Computed values

## clean W(110) surface, surface W atom (bonded to 10 W, and to N of the adsorbate; 0.1 Å above the adsorbate-free surface's top heavy atom; one of 3 alike) beside the adsorbed product of the step Hf(NMe2)4 → Hf(NMe2)3* + NMe2*, areal coverage of 0.88 per square nanometer
r2SCAN ΔSCF on r2SCAN+rVV10 geometries results
remark: its lab check passed, but had no case like this; the product may have lower forms
core-level W 4f7/2 binding energy (from the Fermi level, calibrated to one measured line): 31.20 eV
core-level W 4f7/2 binding-energy shift (relative to the substrate's own line): -0.19 eV
initial-state part of the W 4f7/2 shift (relative to the substrate's own line): -0.02 eV
final-state (screening) part of the W 4f7/2 shift (relative to the substrate's own line): -0.17 eV